DFT results

We ran r2SCAN on vacancy-mediated Bi diffusion in Hf (hafnium) (P63/mmc, #194) (on Hf's site, paired with a vacancy of Hf) and found that its magnetic moment of Bi (at the transition state) is 0 μB, its relaxation volume (at the transition state) is -2.9 Å³ and its shortest Bi-Hf distance (at the transition state) is 2.93 Å.